Computed values

1. methylated a-SiO2 (SiOCH model) with 2.8 Si-CH3 and 1.4 OH per nm², inhibitor layer of aniline (bound by aniline → C6H6N* + H*, opening a bond of the surface), 1.45 nm² cell, 0.7 molecules per nm²: r2SCAN+rVV10 (remark: one patch of a glass that a learned potential made; sensitive to the site; the slab may have a lower form; this layer may not form) average N-Si distance in the surface bonds 1.72 Å, average Bader charge on each molecule's largest adsorbed fragment -0.80 e, inhibitor-induced change in the dipole moment of the cell, relative to the uninhibited surface, positive if its positive end points away from the surface 0.11 e Å